First-principles data

Task: estimate the DFT (PBEsol) result for GaCu₂Ba (#166).
Answer: V/N 22.1 A^3/atom

Task: estimate the r2SCAN meta-GGA result for Y₂LaCaTe₄ (#10).
Answer: V/N 31.2 A^3/atom

Task: estimate the SOGGA result for AlZnZr₂ (#123).
Answer: V/N 18.1 A^3/atom

Q: What does SG4 give for Li₃SeH (#221) (+1% biaxial strain in the (111) plane)?
A: The V/N is 12.0 A^3/atom.